| formula | space group | system | method | remark | result | measured |
|---|---|---|---|---|---|---|
| In3Ti2S8 | Imm2 | double counting: fixed, bands: pbesol, kelvin: 600 | PBEsol+DMFT at 600 K with a fixed double counting | - | magnetic-ion contribution to the states at the poorer edge of the DMFT gap (0 if there is no gap or a wide band sets it) 0.00 % | - |
| Ga₂B₃ | P1 | - | r2SCAN | - | mean atomic volume 12.3 Å³ per atom | - |
| CoNi₆Ga (113) surface | P4/mmm | - | r2SCAN | - | γ_surf 2.19 J/m^2 | - |
| YW₄B | Pmmn | - | r2SCAN | - | mean atomic volume 16.5 Å³ per atom | - |
| NbO2 | C2/m | - | r2SCAN | - | calculated band gap E_g 0.00 eV | NbO2 (I41/a): band gap = 0.88 eV |
| Sc2InN3 | I4/mmm | - | r2SCAN | - | crystal density 5.79 g cm⁻³; ΔE vs. competing phases 66 meV/atom; cohesive energy of the solid 5.56 eV atom⁻¹ | - |
| HfMo₄C₅ | I4/m | - | r2SCAN | - | formation energy per atom -0.12 eV atom⁻¹ | - |
| Mg₂V₃Mo₆N₁₂ | P-31m | - | PBEsol | - | bulk modulus 257 GPa | - |
| Ti₂VFe₃ | P6₃/mmc | double counting: fixed, bands: pbesol, kelvin: 600 | PBEsol+DMFT at 600 K with a fixed double counting | - | magnetic-ion contribution to the states at the poorer edge of the DMFT gap (0 if there is no gap or a wide band sets it) 0.00 % | - |
| NaBaMnRuO6 | F-43m | - | r2SCAN | - | total magnetic moment per atom 0.01 μB/atom | - |
| Ag2Bi2O3 | Pm | - | r2SCAN+rVV10 | - | total magnetic moment per atom 0.00 μB/atom | - |
| FeNi₂Al₃ | P-3m1 | - | r2SCAN | - | largest atomic magnetic moment 1.56 Bohr magnetons; magnetization 0.00 T; modulus of the electron spin polarization P(E_F) 0.00 %; magnetic energy difference ΔE = E_other − E_FM (lowest-energy other order) -14 meV per magnetic atom | - |
| Mn5SiO12 | Cmmm | (100) surface | r2SCAN+U | - | γ_surf 1.31 J/m^2 | - |
| YCu | I4₁/amd | - | r2SCAN | - | crystal density 5.84 g cm⁻³; cohesive energy of the solid 4.22 eV atom⁻¹; DOS at the Fermi level 0.847 per eV per atom | - |
| Fe₃Co₄In | Im-3m | - | PBEsol | - | total magnetic moment per atom 1.78 μB/atom | - |
| Mn2RhO6 | P42/mnm | - | r2SCAN | - | largest atomic magnetic moment 2.38 Bohr magnetons; magnetization 0.00 T; magnetic energy difference ΔE = E_other − E_FM (lowest-energy other order) -39 meV per magnetic atom | - |
| Zn₃PtO₅ | Pmn2₁ | - | r2SCAN+rVV10 | - | crystal density 7.75 g cm⁻³; ΔE vs. competing phases 10 meV/atom; cohesive energy of the solid 4.17 eV atom⁻¹ | - |
| MgIrAs2Se6 | P-31m | - | r2SCAN+rVV10 | - | total magnetic moment per atom 0.00 μB/atom | - |
| Pd3Se4 | Fd-3m | (111) surface | r2SCAN | - | γ_surf 0.51 J/m^2 | - |
| C15 ScFe₂ (111) surface | - | - | r2SCAN | - | γ_surf 2.10 J/m^2 | - |
| Ag₅TiS₄ | P-1 | - | r2SCAN+rVV10 | - | mean atomic volume 18.8 Å³ per atom | - |
| La₂TbTiO₆ | P2₁/m | - | r2SCAN+U | 4f moments left out | total magnetic moment per atom 0.00 μB/atom | - |
| TiVAl4 | P4/nmm | - | r2SCAN | - | bulk modulus 127 GPa | - |
| Sc₁₆ZnGa₇Al₈ | Fm-3m | - | r2SCAN | - | mean atomic volume 18.9 Å³ per atom | - |